First-principles data

Calculations on E-phase NiTiSi with r2SCANh yield a magnetization M of 0.00 μB/atom.

Calculations on Al5Co3Y4 [P-6m2, No. 187] with DFT (r2SCAN) yield a magnetization M of 0.00 μB/atom.

With r2SCAN+rVV10, we obtain for Mo3TeS3 [R-3, No. 148] a magnetization M of 0.00 μB/atom.

Calculations on TiCuY2O6 [P21/m, No. 11] with r2SCAN+U yield a magnetization M of 0.00 μB/atom.

With DFT (r2SCAN), we obtain for Te3O8 [C2] a magnetization M of 0.00 μB/atom.

With DFT (r2SCAN), we obtain for Cs2HgGeF6 [Fm-3m] a magnetization M of 0.00 μB/atom.

With DFT (r2SCAN), we obtain for Cu2Y2O5 [P21212, No. 18] a magnetization M of 0.00 μB/atom.

With DFT (r2SCAN), we obtain for CrLiB4 [P6/mmm, No. 191] a magnetization M of 0.00 μB/atom.